DFT results

Formula; Case; Functional; Remark; log10 of the high-pressure-limit rate constant (cm³ molecule⁻¹ s⁻¹) at 100 °C; log10 of the high-pressure-limit rate constant (cm³ molecule⁻¹ s⁻¹) at 200 °C; log10 of the high-pressure-limit rate constant (cm³ molecule⁻¹ s⁻¹) at 300 °C; log10 of the high-pressure-limit rate constant (cm³ molecule⁻¹ s⁻¹) at 400 °C
gas-phase reaction SiH2Cl2 + N2H4 → SiH2ClNHNH2 + HCl; -; transition-state theory with Eckart tunneling on CCSD(T)//ωB97X-D3(BJ); the same calculation in ωB97M-V missed its lab check on rates; -18.7; -17.8; -17.1; -16.6
reaction MoOCl3(g) + SiH4(g) → MoO(SiH3)Cl2(g) + HCl(g); -; transition-state theory with Eckart tunneling on PW6B95-D3(BJ)//ωB97X-D3(BJ); not checked against measurements; -28.5; -25.3; -23.1; -21.5
gas-phase oxidative addition Ru(Me-amd)2(CO) + H2O → RuH(Me-amd)2(OH)(CO); Me-amd: N,N'-dimethylacetamidinate; transition-state theory with Eckart tunneling on PBE0-D3(BJ)//ωB97X-D3(BJ); "the same calculation in ωB97M-V missed its lab check on rates; part of the path wasn't followed, so the barrier may be higher; may be far slower at low pressure"; -26.7; -24.0; -22.2; -20.8
gas-phase reaction Hf(CH3O)3Cp + C6H5OH → Hf(OC6H5)(CH3O)2Cp + CH3OH; "second reactant: a molecular model of a phenolic hydroxyl; surface modeled: an oxidised carbon mask, or a resist"; transition-state theory with Eckart tunneling on PW6B95-D3(BJ)//ωB97X-D3(BJ); "not checked against measurements; overstated, as the saddle lies below the reactants"; -15.3; -15.6; -15.8; -15.9
gas-phase reaction Ni(CH2CHCH2)2 + HCOOH → Ni(CH2CHCH2)(HCOO) + CH3CHCH2; -; transition-state theory with Eckart tunneling on PBE0-D3(BJ)//ωB97X-D3(BJ); the same calculation in ωB97M-V missed its lab check on rates; -18.6; -17.8; -17.3; -16.8
gas-phase reaction AlH(CH3)2 + N2H4 → AlH(NH2NH)(CH3) + CH4; -; transition-state theory with Eckart tunneling on ωB97M-V//ωB97X-D3(BJ); this method missed its lab check on rates; -16.8; -16.3; -15.9; -15.6
the gas-phase reaction HfI4 + C6H5OH → Hf(OC6H5)I3 + HI; "second reactant: a molecular model of a phenolic hydroxyl; surface modeled: an oxidised carbon mask, or a resist"; transition-state theory with Eckart tunneling on PW6B95-D3(BJ)//ωB97X-D3(BJ); not checked against measurements; -16.4; -16.0; -15.7; -15.5
the gas-phase reaction Si(CH3)3(OCH3) + SiH3NHSiH3 → Si(CH3)3(N(SiH3)2) + CH3OH; "second reactant: a molecular model of an imide bridge; surface modeled: silicon nitride"; transition-state theory with Eckart tunneling on ωB97M-V//ωB97X-D3(BJ); not checked against measurements; -38.8; -34.0; -30.9; -28.6
gas-phase oxidative addition Ru(chd)(CO)2 + SiH2Cl2 → Ru(SiH2Cl)(chd)Cl(CO)2; chd: 1,3-cyclohexadiene; transition-state theory with Eckart tunneling on PW6B95-D3(BJ)//ωB97X-D3(BJ); "the same calculation in ωB97M-V missed its lab check on rates; part of the path wasn't followed, so the barrier may be higher; overstated, as the saddle lies below the reactants; may be far slower at low pressure"; -14.3; -14.7; -14.9; -15.1
the gas-phase reaction WF6 + Si(NH2)4 → W(NHSi(NH2)3)F5 + HF; "second reactant: a molecular model of an amino group; surface modeled: silicon nitride"; transition-state theory with Eckart tunneling on r²SCAN-D4//ωB97X-D3(BJ); "not checked against measurements; another of the model's groups binds in the highest saddle, which may lie too low"; -23.4; -21.8; -20.7; -19.9
reaction Ti(CH3)Cl3(g) + SiH4(g) → Ti(SiH3)(CH3)Cl2(g) + HCl(g); -; transition-state theory with Eckart tunneling on PBE0-D3(BJ)//ωB97X-D3(BJ); not checked against measurements; -37.5; -32.2; -28.8; -26.4
gas-phase oxidative addition of NH3 to Rh(CH2CHCH2)(CO)2 to form RhH(CH2CHCH2)(NH2)(CO)2; -; transition-state theory with Eckart tunneling on CCSD(T)//ωB97X-D3(BJ); "the same calculation in ωB97M-V missed its lab check on rates; may be far slower at low pressure; its basis overbinds saddles with such heavy atoms, so the barrier is probably too low"; -36.5; -31.6; -28.4; -26.1